Calculated properties

We ran PET-OMat-S (machine-learned potential) on Nb₂TaAsO₁₀ (Pm) (remark: without LO-TO splitting) and found that its highest-frequency Γ mode without LO–TO splitting is 977 cm-1. When AlGa₂Sb₃ (Imm2) is calculated with MACE-MPA-0 (machine-learned potential) (remark: without LO-TO splitting), the highest-frequency Γ mode without LO–TO splitting is 282 cm-1. When a two-dimensional crystal of ZnCl₂ (biaxially strained in plane by +2%) is calculated with PBE (remark: without LO-TO splitting), the highest-frequency Γ mode without LO–TO splitting is 256 cm-1. When AlInMgO₄ (R3m) is calculated with PBE (remark: without LO-TO splitting), the highest-frequency Γ mode without LO–TO splitting is 686 cm-1.